Formula, Symmetry, Method, Remark, Result
CoMn2SiO4, Cm, r²SCAN+U and HSE06, signs depend on the cell's orientation, e31 0.21 C/m2; e32 -0.11 C/m2; e33 0.53 C/m2; e35 -0.11 C/m2
KNaSnF6, Pna21, r2SCAN, signs depend on the cell's orientation, e15 0.07 C/m2; e24 -0.01 C/m2; e31 0.18 C/m2; e32 0.01 C/m2; e33 0.06 C/m2
MoCr2Si6, C222, r2SCAN, signs depend on the cell's orientation, e14 -0.61 C/m2; e25 0.11 C/m2; e36 -0.16 C/m2
ordered AgTe0.5SeS0.5, Cc, r²SCAN+rVV10 and r²SCAN, signs depend on the cell's orientation, e11 0.46 C/m2; e12 -0.06 C/m2; e13 0.56 C/m2; e15 -0.54 C/m2; e24 -0.47 C/m2; e26 -0.18 C/m2
ordered Sr0.25Ca0.75SnO3, Pm, r2SCAN, signs depend on the cell's orientation, e11 -0.12 C/m2; e12 0.07 C/m2; e13 -0.02 C/m2; e15 -0.10 C/m2; e24 -0.09 C/m2; e26 -0.16 C/m2
Sr3Cr2TiO9, C2, r²SCAN+U and PBEsol+U, signs depend on the cell's orientation, e34 0.16 C/m2; e36 0.05 C/m2
SrBi3Fe3TiO12, R3, r²SCAN+U and HSE06, signs depend on the cell's orientation, e11 0.19 C/m2; e14 0.11 C/m2; e15 -3.29 C/m2; e22 0.99 C/m2; e31 -2.37 C/m2; e33 -3.54 C/m2
Ba3Tm4O9, R32, r2SCAN, signs depend on the cell's orientation, e11 0.07 C/m2; e14 -0.18 C/m2
Cu2ZnSiTeS3, Cm, r2SCAN, signs depend on the cell's orientation, e31 0.02 C/m2; e32 -0.02 C/m2; e33 0.08 C/m2; e35 -0.02 C/m2
ordered Ba0.5Ca1.5Si5O3N6, P1, r2SCAN, signs depend on the cell's orientation, e21 0.08 C/m2; e22 -0.18 C/m2; e23 -0.01 C/m2; e24 0.76 C/m2; e25 -0.47 C/m2; e26 0.23 C/m2
Cd2Sn2AsP3, C2, r²SCAN+rVV10 and r²SCAN, signs depend on the cell's orientation, e14 0.01 C/m2; e16 0.05 C/m2; e21 0.07 C/m2; e22 0.01 C/m2; e23 -0.12 C/m2; e25 -0.05 C/m2
SiTe, C2, r²SCAN+rVV10 and r²SCAN, signs depend on the cell's orientation, e34 0.03 C/m2; e36 0.01 C/m2